First-principles data

ordered Zn0.75Cd0.25O2 (R-3)
functional: DD-r2SCANH
calculated band gap: 5.1 eV

FrCrSe2, (11-20)-cut slab, about 8 Å thick (on the ordered crystal's own axes)
functional: PBEsol
lattice constant a: 6.712 Å
lattice constant b: 8.264 Å
mean distance to the nearest neighbour: 2.717 Å
height between the outermost atoms: 7.168 Å

Ti4Ru5Sn(110) (P4/mmm), 4.3 Å film
functional: HISS
calculated band gap: 0.0 eV

WPd4(001) (I4/m), 9.6 Å film
functional: r2SCAN
work function: 4.9 eV

Cr2Rh2C, (10-11)-cut slab, about 9 Å thick (on the ordered crystal's own axes), with Fe for the outermost Cr
functional: r2SCAN
remark: doubtful
work function: 4.7 eV

Cd6ZnS7 (F222), Ga at the Cd position (site 1 of 3), 1 in 12
functional: HSE06
remark: doubtful: it includes the strain energy of another functional's geometry
substitution energy: 1.2 eV

Ru5Rh2Al7 (P2/m), Sn at the Al position (site 3 of 4), 1 in 14
functional: LDA
remark: doubtful: it includes the strain energy of another functional's geometry
substitution energy: 1.4 eV

Ta3ReSe8 (Imm2), neutral Se monovacancy (site 1 of 4), 24-atom cell
functional: rVV10
density of states within about 0.4 eV of the Fermi level: 0.498 states/eV per atom

GdLa3O (Cmmm), Y substituting for Gd, 1 in 6
functional: r2SCAN
density of states within about 0.4 eV of the Fermi level: 0.882 states/eV per atom
spin polarisation near the Fermi level: -0.09 %
net spin moment of the cell: 7.427 μB
largest spin moment on one atom: 8.056 μB

Ti3FeRh2(101) (P4/mmm), 5.6 Å film
functional: HISS
remark: doubtful: it includes the strain energy of another functional's geometry
surface energy: 2.7 J/m2

ScTaFe4 (F-43m), neutral C interstitial, 24-atom cell
functional: r2SCAN
largest shift of a host atom: 0.481 Å

silicon(010) (C2/m), 7.7 Å film, hydrogen-capped
functional: HSE06
electron affinity: 2.9 eV

Al8Si (I4/mmm)
functional: r2SCAN
energy of formation: 0.1 eV/atom

PtPd8As2 (P-1), neutral Pd monovacancy (next to 2 As), 33-atom cell, from the pure elements
functional: r2SCAN
defect formation energy: 0.9 eV

ScSeS (C2/m), neutral Sc monovacancy, 36-atom cell
functional: PBEsol
calculated gap between filled and empty levels: 0.000 eV

Ca2BiAs(110) (P4/mmm), 12.5 Å film
functional: HSE06
density of states within about 0.2 eV of the Fermi level: 0.379 states/eV per atom